We ran DD-r²SCAN on a fluorine interstitial complexed with a lattice vacancy (F_i–V_Si) in diamond cubic silicon (M_tot = 0 μ_B at q = +1, M_tot = 1 μ_B at q = 0) (remark: such values missed their lab check) and found that its relaxation energy (charge +1, from the geometry of charge 0) is 0.18 eV, its Huang Rhys factor (charge +1, from the geometry of charge 0) is 14, its effective phonon energy (charge +1, along the +1/0 configuration coordinate) is 12 meV, its relaxation energy (charge 0, from the geometry of charge +1) is 0.01 eV, its Huang Rhys factor (charge 0, from the geometry of charge +1) is 1.2 and its effective phonon energy (charge 0, along the +1/0 configuration coordinate) is 11 meV.

When NiSi (Pnma) (MnP-type structure, axes b < a < c, in tension along [011], other stresses relaxed) is calculated with DFT-PBEsol (remark: not well converged with the k-mesh, so an early peak may not be real), the true tensile stress (at 8.8% tensile strain) is 9.88 GPa, the true tensile stress (at 9.4% tensile strain) is 9.79 GPa and the true tensile stress (at 10% tensile strain) is 9.53 GPa.

When a proton bound to N at the 180° domain wall on (11-20) in wurtzite AlN (the armchair inversion boundary, charge +1, one defect per 107 Å² of wall, wall moving held flat) is calculated with r²SCAN+rVV10 (remark: not checked against measurements), the barrier for the same area of wall without the defect is 2.042 eV.

We ran a collision-limit estimate on ωB97M(2)//PBE0-D3(BJ) with Lindemann falloff on the gas-phase reaction Al(C2H5)2F → Al(C2H5)2 + F (remark: not checked against measurements) and found that its log10 of an upper bound on the rate constant in s⁻¹ (300 °C, in 100 Pa of N2) is -43.8.